Q: What does hybrid DFT (HSE06) give for Ca6ON2F3 (C2/m)?
A: The calculated direct gap Eg^dir is 1.56 eV.

Q: What does DFT (r2SCAN) give for TiV5Ir2 (P-4m2)?
A: The zz component of the Ir electric-field-gradient tensor in its principal axis system is -2.77 ×10²¹ V/m², the asymmetry parameter η of the Ir EFG tensor is 0.26, the Ir quadrupolar coupling magnitude is 54.7 MHz and the Ir NQR frequency ν_NQR (highest line) is 27.6 MHz.

Task: estimate the DD-RSH-CAM result for a phosphorus vacancy in Cu4SnP10 (R3m) (Wyck. 9b, frac. coords. 0.17 0.83 0.33) (remark: further charges may be stable).
Answer: (+/-) CTL above the VBM 0.88 eV and (+/-) CTL below the CBM 0.10 eV

Q: What does r²SCAN+rVV10 give for Cu2SnTe3 (Imm2)?
A: The root mean square displacement (RMSD) of Cu along the crystallographic a axis at 298 K is 0.130 angstrom, the rms displacement of Cu along the b axis at 298 K is 0.130 angstrom, the rms displacement of Cu along c at 298 K is 0.136 angstrom, the root mean square displacement (RMSD) of Sn along the crystallographic a axis at 298 K is 0.116 angstrom, the rms displacement of Sn along the b axis at 298 K is 0.109 angstrom and the rms displacement of Sn along c at 298 K is 0.114 angstrom.

Q: What does r²SCAN+rVV10 give for a Cu2HgSiTe4(110) (I-42m)/Sb2TeSe2(0001) (R3m) stack?
A: The dipole-induced potential shift at the interface is 0.57 eV.

Task: estimate the r²SCAN with HSE06 band edges result for interstitial O in AgNb3O8 (Ibam) (remark: further charges may be stable).
Answer: (0/2-) CTL below the CBM 1.23 eV

Task: estimate the r²SCAN+rVV10 result for 1L-SnSb2Te4/1L-Bi2Te2S (remark: unreliable, as it has next to no gap).
Answer: interface dipole (ID) -0.082 eV

Q: What does r²SCAN+rVV10 give for a Pd20Te7(11-20) (R-3)/Lu2Si2O7(110) (C2/m) stack (remark: this method failed a lab check: work of separation)?
A: The W_sep is 0.59 J m⁻².

Q: What does DFT (r2SCAN) give for Ir4InSb12 (Im-3)?
A: The zz component of the Ir electric-field-gradient tensor in its principal axis system is -2.08 ×10²¹ V/m², the asymmetry parameter η of the Ir EFG tensor is 0.00, the Ir quadrupolar coupling magnitude is 41.0 MHz and the Ir NQR frequency ν_NQR (highest line) is 20.5 MHz.

Task: estimate the r²SCAN+rVV10 with HSE06 band edges result for I4/mcm Hf2Si(001) on Pnma PbBr2(100) (remark: this method failed a lab check: a barrier's change between two metals on one substrate).
Answer: electron injection barrier 1.09 eV

Q: What does r²SCAN+rVV10 give for the Mössbauer signal from 197Au nuclei in AuVTe4 (P2_1/c)?
A: The Au Mössbauer ΔEQ is 0.21 mm/s, the zz component of the Au electric-field-gradient tensor in its principal axis system is 1.73 ×10²¹ V/m² and the asymmetry parameter η of the Au EFG tensor is 0.98.

Q: What does HSE06 + spin-orbit coupling give for Ca2Sc2Si2O (I4/mmm)?
A: The 300 K intrinsic carrier concentration is 7e+19 cm^-3, the 600 K intrinsic carrier concentration is 1.1e+20 cm^-3 and the 900 K intrinsic carrier concentration is 1.5e+20 cm^-3.